First-principles data

barium titanium tin oxide Ba$_{3}$Ti$_{2}$SnO$_{9}$ [Cmmm], strained +3.38% in shear between [010] and [100]; PBE+U (remark: doubtful); hole mass (harmonic mean over directions): 1.174 m_e
titanium tin sulfide TiSn$_{3}$S$_{8}$ [R$\bar{3}$m]; DFT (r2SCAN) (remark: doubtful); hole mass (harmonic mean over directions): 0.984 m_e
lithium carbide LiC [Immm], -1.5% (100) biaxial strain; DFT-PBE; hole mass (harmonic mean over directions): 1.801 m_e; energy relative to the unstrained cell: 2.521 meV/atom; mean in-plane stress, positive in tension: -2.146 GPa
scandium aluminum nitride Sc$_{2}$AlN$_{3}$ [Immm]; DFT-PBEsol; hole mass (harmonic mean over directions): 0.396 m_e; shear modulus (Hill average): 159.7 GPa; Young's modulus (Hill average): 386.4 GPa; Poisson's ratio (Hill average): 0.210; longitudinal speed of sound in a polycrystal: 10.08 km/s
Sn$_{2}$SbTaO$_{6}$ [I4/m]; DFT (r2SCAN); hole mass (harmonic mean over directions): 0.391 m_e
SnHfSi2O8 [Imm2]; mBJ; hole mass (harmonic mean over directions): 1.868 m_e
Zn$_{2}$SnGeO$_{6}$ [R3]; PBE+U; hole mass (harmonic mean over directions): 2.540 m_e
GaSBr, sheet, under an in-plane biaxial strain of +1%; DFT-PBEsol; hole mass (harmonic mean over directions): 0.444 m_e; energy relative to the unstrained cell: 1.449 meV/atom; mean in-plane stress, positive in tension: 0.913 N/m
ordered Sn$_{0.0625}$Ge$_{0.0625}$Si$_{0.875}$ [P$\bar{4}$2m]; WC (remark: doubtful: the gap is so narrow that the bands may be inverted); hole mass (harmonic mean over directions): 0.224 m_e
cubic PbTiO3 [Pm-3m]; revPBE; hole mass (harmonic mean over directions): 0.474 m_e
lead bismuth tantalum oxide Pb$_{2}$BiTaO$_{6}$ [Amm2], -2.25% (001) biaxial strain; GLLB-SC (remark: doubtful); hole mass (harmonic mean over directions): 0.814 m_e
Cu2InGaO4 [P-3m1], -2% uniaxial strain along [0001]; DFT-PBE (remark: doubtful); hole mass (harmonic mean over directions): 3.257 m_e
SrCaHfZrO$_{6}$ [F$\bar{4}$3m], under 6 GPa; DFT (r2SCAN) (remark: doubtful); hole mass (harmonic mean over directions): 1.240 m_e
lanthanum yttrium telluride LaYTe$_{3}$ [P3m1]; DFT-PBEsol; hole mass (harmonic mean over directions): 0.218 m_e; shear modulus (Hill average): 10.04 GPa; Young's modulus (Hill average): 27.97 GPa; elastic constant C11: 56.33 GPa; elastic constant C12: 43.44 GPa
CdZnSSe [Pmm2], (001)-plane biaxial strain: +1.6%, cell clamped out of plane; DFT-PBE; hole mass (harmonic mean over directions): 0.227 m_e; energy relative to the unstrained cell: 3.874 meV/atom; mean in-plane stress, positive in tension: 1.760 GPa
potassium silver bromide KAgBr$_{2}$ [P$\bar{3}$m1]; LAK; hole mass (harmonic mean over directions): 1.267 m_e
ordered GeS$_{0.5}$Te$_{0.5}$ [Cm], (100)-plane biaxial strain: -3%, cell clamped out of plane; DFT-PBE; hole mass (harmonic mean over directions): 0.259 m_e; energy relative to the unstrained cell: 16.86 meV/atom; mean in-plane stress, positive in tension: -3.822 GPa
TaSbO$_{5}$ [Pm]; DFT (LDA); hole mass (harmonic mean over directions): 1.957 m_e; shear modulus (Hill average): 69.17 GPa; Young's modulus (Hill average): 185.1 GPa; Poisson's ratio (Hill average): 0.338; longitudinal speed of sound in a polycrystal: 6.497 km/s
lithium silver chloride LiAgCl$_{2}$ [R$\bar{3}$m]; DFT-PBE (remark: doubtful); hole mass (harmonic mean over directions): 2.043 m_e
β-germanium nitride; DFT-PBEsol (remark: doubtful); hole mass (harmonic mean over directions): 6.220 m_e
ordered MgS$_{0.75}$Te$_{0.25}$ [P3m1]; DFT-PBEsol; hole mass (harmonic mean over directions): 0.449 m_e; shear modulus (Hill average): 15.70 GPa; Young's modulus (Hill average): 42.68 GPa; elastic constant C11: 75.21 GPa; elastic constant C12: 42.53 GPa
LiSbO$_{2}$ [C2/c]; DFT-PBEsol (remark: doubtful); hole mass (harmonic mean over directions): 1.093 m_e
Al2ScInN4 [P2/m], +2.4% uniaxial strain along [001]; DFT-PBEsol (remark: doubtful); hole mass (harmonic mean over directions): 0.747 m_e
ordered Zr$_{0.75}$Ti$_{0.25}$O$_{2}$ [Amm2], under 8 GPa; DFT-PBEsol (remark: doubtful); hole mass (harmonic mean over directions): 1.699 m_e